Computed values

[HSE06] Ti6CON (space group P42nm): calculated electronic band gap = 0.00 eV
[r2SCAN+rVV10] CsZn2BO3Cl2 (space group R32), neutral B interstitial, 36-atom cell: total spin moment ms of the cell = 1 μ_B, maximum local spin moment = 0.104 μ_B
[HSE06] TaHfB4 (space group P6/mmm), neutral V_Ta, pure-element reservoirs, 54-atom supercell (remark: doubtful: it includes the strain energy of another functional's geometry): formation energy = 1.49 eV
[r2SCAN] Cu2InAlTe4 (space group I-4): calculated minimum vertical band gap = 0.951 eV